Computed values

Crystal  Symmetry  observed  Theory  Result
Cu$_4$Zr$_3$Te$_6$  C2/m  -  r2SCAN+rVV10  volumetric mass density 6.76 g/cc; energy above the lowest-energy combination of other phases 184 meV per atom; cohesion energy 4.35 eV atom⁻¹; DOS at E$_F$ 0.44 per eV per atom
PdHf$_7$O$_{16}$  P1  -  r²SCAN  volumetric mass density 9.71 g/cc; energy above the lowest-energy combination of other phases 38 meV per atom; cohesion energy 7.27 eV atom⁻¹
Ga$_2$Hf$_5$N$_3$  R-3m  -  r²SCAN  volumetric mass density 12.22 g/cc; energy above the lowest-energy combination of other phases 49 meV per atom; cohesion energy 6.53 eV atom⁻¹; DOS at E$_F$ 0.30 per eV per atom
LiCuCdSiSe4  P21/c  -  r2SCAN+rVV10  volumetric mass density 4.59 g/cc; energy above the lowest-energy combination of other phases 48 meV per atom; cohesion energy 3.50 eV atom⁻¹
Sc$_9$Al  P-6m2  -  r²SCAN  volumetric mass density 2.96 g/cc; energy above the lowest-energy combination of other phases 89 meV per atom; cohesion energy 4.01 eV atom⁻¹; DOS at E$_F$ 0.83 per eV per atom
Ba$_3$Ga$_3$VSi$_2$O$_{14}$  P321  -  GGA-PBEsol  volumetric mass density 5.03 g/cc; energy above the lowest-energy combination of other phases 47 meV per atom
Y$_9$Hf$_{10}$N$_{20}$  P-1  -  r²SCAN  volumetric mass density 9.30 g/cc; energy above the lowest-energy combination of other phases 61 meV per atom; cohesion energy 6.95 eV atom⁻¹; DOS at E$_F$ 0.17 per eV per atom
LiVO$_2$  P6$_3$/mmc  LiVO2 (R-3m): density 4.4 g/cm³  r²SCAN  volumetric mass density 4.63 g/cc; energy above the lowest-energy combination of other phases -63 meV per atom; cohesion energy 5.55 eV atom⁻¹
Pr12N7F2  C2/m  -  r²SCAN  volumetric mass density 6.92 g/cc; energy above the lowest-energy combination of other phases 51 meV per atom; DOS at E$_F$ 0.35 per eV per atom
LiZn$_4$AuSi$_4$F$_{30}$  P1  -  r2SCAN+rVV10  volumetric mass density 4.39 g/cc; energy above the lowest-energy combination of other phases 12 meV per atom; cohesion energy 4.26 eV atom⁻¹
Ti$_3$Fe$_2$Co$_4$GaGe$_2$  P3m1  -  r²SCAN  volumetric mass density 7.97 g/cc; energy above the lowest-energy combination of other phases 55 meV per atom; cohesion energy 4.83 eV atom⁻¹; DOS at E$_F$ 0.28 per eV per atom
titanium(III) sulfide (Ti$_2$S$_3$)  C2/m  Ti2S3 (phase not stated): density 3.56 g/cm³ (298 K)  r²SCAN  volumetric mass density 3.66 g/cc; energy above the lowest-energy combination of other phases 22 meV per atom; cohesion energy 5.25 eV atom⁻¹; DOS at E$_F$ 0.61 per eV per atom
Ca2LaGeS4Cl3  Cmc21  Ca2LaGeS4Cl3 (hexagonal, P63mc): density 3.363 g/cm³ (calculated from X-ray cell)  r²SCAN  volumetric mass density 3.36 g/cc; energy above the lowest-energy combination of other phases -10 meV per atom; cohesion energy 4.56 eV atom⁻¹
PbBe$_4$TiO$_7$  P6$_3$mc  -  r²SCAN  volumetric mass density 5.82 g/cc; energy above the lowest-energy combination of other phases 25 meV per atom; cohesion energy 6.06 eV atom⁻¹
Ag$_3$Sn$_5$P$_6$  I-42m  -  r²SCAN  volumetric mass density 5.55 g/cc; energy above the lowest-energy combination of other phases 47 meV per atom; cohesion energy 3.24 eV atom⁻¹
BaAg2As2  I4/mmm  -  r²SCAN  volumetric mass density 7.06 g/cc; energy above the lowest-energy combination of other phases 18 meV per atom; DOS at E$_F$ 0.32 per eV per atom
MgAs2O5  P-1  -  r²SCAN  volumetric mass density 3.32 g/cc; energy above the lowest-energy combination of other phases 15 meV per atom; cohesion energy 4.49 eV atom⁻¹
fluorite-type barium fluoride  -  density 4.88 g/cm³ (fluorite, single crystal, theoretical (X-ray) density), cohesive energy 5.297 eV per atom  r2SCAN+rVV10  volumetric mass density 4.97 g/cc; energy above the lowest-energy combination of other phases -836 meV per atom; cohesion energy 5.56 eV atom⁻¹
PbMg$_2$ZrO$_6$  R-3  -  r²SCAN  volumetric mass density 6.19 g/cc; cohesion energy 5.46 eV atom⁻¹
ZrCuSiAs-type LaZnAsO  -  -  r²SCAN  volumetric mass density 6.43 g/cc; energy above the lowest-energy combination of other phases -130 meV per atom; cohesion energy 4.86 eV atom⁻¹
Cs2Cu4Te9  R3  -  r2SCAN+rVV10  volumetric mass density 5.46 g/cc; energy above the lowest-energy combination of other phases 86 meV per atom; cohesion energy 2.98 eV atom⁻¹
Ca$_3$Lu$_3$Ir$_3$PtGe$_2$Si$_4$  Cm  -  r²SCAN  volumetric mass density 9.11 g/cc; energy above the lowest-energy combination of other phases 76 meV per atom; cohesion energy 5.52 eV atom⁻¹; DOS at E$_F$ 0.25 per eV per atom
Ta$_3$GeC$_2$  P6$_3$/mmc  -  r²SCAN  volumetric mass density 13.54 g/cc; cohesion energy 7.68 eV atom⁻¹; DOS at E$_F$ 0.36 per eV per atom
Na2MgI2Br2  Cmmm  -  r2SCAN+rVV10  volumetric mass density 3.75 g/cc; energy above the lowest-energy combination of other phases 25 meV per atom; cohesion energy 2.97 eV atom⁻¹